When tetragonal Hf2Si in I4/mcm, No. 140 is calculated with r2SCAN+rVV10, the density is 11.60 g/cm³, the energy above competing phases is -77 meV/atom, the cohesive energy is 6.87 eV/atom and the states at Fermi level is 0.38 per eV per atom. In the lab, it shows a density of 11.7 g/cm³ (C16, X-ray density).
We ran r2SCAN meta-GGA on hexagonal Hf4AlC3 in P63/mmc, No. 194 and found that its volume is 14.6 Å³ per atom.
We ran rev-vdW-DF2 on α-PbSnF4 in P4/nmm, No. 129 and found that its magnetic moment is 0.00 μB per atom.
We ran r2SCAN meta-GGA on tetragonal ordered Hf0.5Zr0.5N in P4/mmm, No. 123 and found that its shear modulus is 163 GPa and its Young's modulus is 409 GPa.
When C14 Laves phase YRe2 is calculated with r2SCAN meta-GGA, the volume is 18.6 Å³ per atom.
When trigonal Ti3C2 in P-3m1, No. 164 is calculated with r2SCAN meta-GGA, the bulk modulus is 165 GPa.
When the (1 3 0) surface plane of orthorhombic BaHf4N6 in Cmcm, No. 63 is calculated with r2SCAN meta-GGA, the surface energy is 1.18 J/m².
When triclinic NaSrCaSi4O10F in P-1, No. 2 is calculated with HSE06 hybrid DFT, the calculated band gap is 6.65 eV.
We ran r2SCAN meta-GGA on tetragonal YPtGa3 in I4mm, No. 107 and found that its formation energy is -0.83 eV per atom.
When monoclinic Ca3CoMnO6 in C2/c, No. 15 is calculated with r2SCAN+U+rVV10, the formation energy is -2.63 eV per atom.
When tetragonal Cd8Zn23CoTe32 in P-42m, No. 111 is calculated with DFT (PBEsol), the volume is 29.3 Å³ per atom.
We ran r2SCAN meta-GGA on spinel Ni2GeO4 and found that its mean linear thermal expansion at 300 K in the full quasi-harmonic approximation by r2SCAN is 6.1 10⁻⁶/K and its share of the positive part of the expansion at 300 K that modes with a negative Grüneisen parameter cancel, by r2SCAN is 0.00 %.
When BaGd2O4 in Pnma is calculated with HSE06 hybrid DFT, the calculated least direct gap is 4.68 eV and the calculated band gap with spin-orbit coupling is 4.66 eV.
When the (211) surface of In2Ge2O7 in Fd-3m is calculated with r2SCAN+rVV10 (remark: a learned potential puts a cut that couldn't be used 0.15 J/m² lower), the semilocal electron affinity is 5.62 eV and the semilocal ionisation energy is 7.70 eV.
We ran r2SCAN meta-GGA on the (1 1 2) surface plane of tetragonal Ba8Sr8Ti15SiO48 in I4mm, No. 107 and found that its surface energy is 1.39 J/m².
We ran r2SCAN+rVV10 on cubic Y3Au3Sb4 in I-43d, No. 220 and found that its formation energy is -0.94 eV per atom.
When ZrNI in R-3m is calculated with evGW0, the calculated band gap is 2.14 eV.
We ran r2SCAN meta-GGA on cubic Ba4Bi3 in I-43d, No. 220 and found that its density is 6.42 g/cm³, its energy above competing phases is 26 meV/atom, its cohesive energy is 3.30 eV/atom and its states at Fermi level is 1.06 per eV per atom.
We ran r2SCAN meta-GGA on Er6Ni12Al18N in Amm2 (no spin) and found that its formation energy is -0.69 eV per atom.
We ran r2SCAN+rVV10 on orthorhombic Rb3As2Cl9 in Pnma, No. 62 and found that its static dielectric constant is 16.2.
When KLa2Te3 in P-3m1 is calculated with r2SCAN+rVV10, the share of the equilibrium shape on {0001} is 9.6 %.
We ran r2SCAN meta-GGA on the (1 3 0) surface plane of monoclinic Ni5O4(AsO4)2 in C2/m, No. 12 and found that its surface energy is 1.22 J/m².
We ran the study of doping limits (r2SCAN, against HSE06's band edges) on monoclinic Ga2AlAsTe3 in Cm, No. 8 and found that its n-type doping limit below the conduction-band bottom is 0.12 eV.
We ran r2SCAN+rVV10 on monoclinic MoAl15Bi8As8 in C2, No. 5 and found that its shear modulus is 30 GPa and its Young's modulus is 76 GPa.